Simulation summary

Ga3As2Sb (Cmc21), (110) surface, 4.0 Å film by HISS+SOC -> ionisation energy 5.97 eV
(110)-oriented ordered Ga$_{0.5}$Al$_{0.5}$As$_{0.5}$Sb$_{0.5}$ surface (Pmc2$_1$), d$_{slab}$ = 14.4 Å by BEEF-vdW -> ionisation energy 5.05 eV
(100)-oriented TiSr$_2$O$_3$F$_2$ surface (P4/nmm), d$_{slab}$ = 3.8 Å by r2SCAN+D3(BJ) -> ionisation energy 6.45 eV
(110)-oriented CoRb$_3$H$_6$ surface (Fm-3m), d$_{slab}$ = 8.9 Å by HISS+SOC -> ionisation energy 5.04 eV
Ga3Al2P5 (C2), (100) surface, 17.2 Å film by HISS -> ionisation energy 5.46 eV
PbMn2Br6, Cl substituting for Br (next to 3 Mn) in a sheet, 1 in 18 by DFT-HSE06 -> ionisation energy 7.52 eV
AgGaP2Se6 (P-31c), sheet, 1 layer by DFT (LDA) -> ionisation energy 5.63 eV
ZnAs$_2$F$_{12}$ (P-1), two-dimensional (2D) nanosheet, 1 ML by SCAN+rVV10 -> ionisation energy 11.27 eV
(10-10)-oriented CrLiRb$_2$Br$_6$ surface (P-3m1), d$_{slab}$ = 6.3 Å by HISS -> ionisation energy 6.96 eV
ZrBrCl (R3m), two-dimensional (2D) nanosheet, number of layers: 2 by r2SCAN+D3(BJ) (remark: doubtful) -> ionisation energy 4.20 eV
SiS (silicon monosulfide) (Cmc2$_1$), two-dimensional (2D) nanosheet, number of layers: 4 by r2SCAN+D3(BJ) (remark: doubtful: the cells may differ in a second way, such as a distortion that only some of them made, so their differences needn't come from the stated change) -> ionisation energy 5.05 eV
RbLi2YCl6 (R-3), (11-20) surface, 13.0 Å film by DFT-PBEsol -> ionisation energy 7.25 eV